Computed values

[PBEsol] D022 Al3Ti(100) surface, slab thickness = 9.5 Å: average nearest-neighbor distance = 2.702 Å, slab thickness d between the centres of the outermost atoms = 7.743 Å, minimum distance between any two atoms = 2.682 Å
[PBE] hexagonal MnSe(10-10) surface (P6_3/mmc, hexagonal), slab thickness = 6.5 Å (remark: not the ground state): calculated band gap = 0.00 eV; vs expt.: bulk MnSe (NaCl type, Fm-3m): band gap = 2.5 eV
[r2SCAN+D3(BJ)] trigonal ordered InSe0.5S0.5 (P3m1, trigonal): calculated max. energy gap near EF = 1.018 eV, calculated electronic gap between occupied and empty levels = 1.018 eV
[RPBE] beta-Si3N4(0001) surface (P6_3/m, hexagonal), slab thickness = 5.9 Å: EA = 3.75 eV; vs expt.: Si3N4 (amorphous): electron affinity = 2.1 eV
[PBEsol] RuNi3 (Pmmn), (100) surface, 8.2 Å film: work function φ = 5.24 eV
[PBE] hexagonal Be3SrO4 (P-62c, hexagonal), neutral oxygen vacancy (5-fold site), 48-atom supercell, elemental reference states: defect formation enthalpy ΔHf = 6.74 eV
[r2SCAN+rVV10] monoclinic SnTaSe4 (C2/m, monoclinic), 2D sheet, N = 2 layers: work function φ = 5.51 eV
[PBE] MoPBr, 2D sheet (remark: doubtful): EA = 3.24 eV
[LDA] trigonal CaSr2F6 (P-3m1, trigonal): lattice parameter along the a axis = 3.938 Å, length of lattice vector c = 9.610 Å, density = 4.237 g/cm³, average nearest-neighbor distance = 2.368 Å, minimum distance between any two atoms = 2.281 Å
[PBE+D3] rhombohedral GaInSSe (R3m, rhombohedral), 2D sheet, N = 2 layers (remark: doubtful): harmonic mean of the directional hole effective masses = 3.060 mₑ
[SevenNet-l3i5 (machine-learned potential)] trigonal HgCdSTe(11-20) surface (P3m1, trigonal), slab thickness = 4.3 Å: surface energy γ = 0.06 J m⁻²
[PET-OMAD-S (machine-learned potential)] SnGeCSi9 (Cm): shear modulus (VRH average) = 48.37 GPa, Young's modulus E in the Hill approximation = 122.6 GPa, highest Γ-point phonon frequency of the simulation cell = 649.6 cm-1, Poisson's ratio from the Hill-averaged bulk and shear moduli = 0.268, Vickers hardness HV from an empirical formula = 7.304 GPa, aggregate compressional wave velocity VP = 6.830 km s⁻¹
[EAM (force field)] orthorhombic Al3TaTi2 (Pmmm, orthorhombic) (remark: doubtful: it relaxed to a cell whose proportions differ from the given one's by over 8%): V/N = 17.6 Å³ per atom
[PBE+U] wolframite WNiO4(001) surface, slab thickness = 9.7 Å: largest atomic spin magnetic moment = 1.753 μ_B
[PBE+D3] tetragonal CuLiS (P4_2/mmc, tetragonal): harmonic mean of the directional hole effective masses = 0.301 mₑ
[rSCAN] hexagonal Pt2Si3 (P6_3/mmc, hexagonal): density of electronic states g(E) within roughly 0.2 eV on either side of the Fermi level = 0.269 states/eV per atom
[PBEsol] orthorhombic Hf3C2N(010) surface (Immm, orthorhombic), slab thickness = 9.1 Å: average nearest-neighbor distance = 2.218 Å, slab thickness d between the centres of the outermost atoms = 6.888 Å, minimum distance between any two atoms = 2.145 Å
[r2SCAN] wurtzite CdO (P63mc), (11-20) surface, 5.5 Å film: VBM depth below vacuum = 5.87 eV
[PBEsol] cubic GaAg2Li(110) surface (Fm-3m, cubic), slab thickness = 8.8 Å: calculated band gap = 0.00 eV
[PET-OMat-S (machine-learned potential)] trigonal ordered CdSe0.5Te0.5 (P3m1, trigonal): V/N = 33.1 Å³ per atom
[r2SCAN] trigonal AlGa2P2As (P3m1, trigonal): lattice parameter along the a axis = 3.909 Å, length of lattice vector c = 9.569 Å
[PET-OMat-S (machine-learned potential)] NbAs (I41md), (100) surface, 5.2 Å film: surface energy γ = 2.17 J m⁻²
[PBE] Ta3NbO10 (Amm2), neutral Ta vacancy (site 1 of 3), 28-atom cell (remark: doubtful: the cell isn't fully relaxed): calculated max. energy gap near EF = 1.336 eV, calculated electronic gap between occupied and empty levels = 0.000 eV
[r2SCAN+D3(BJ)] CdI2-type MgI2, 2D sheet, N = 2 layers: EA = 2.48 eV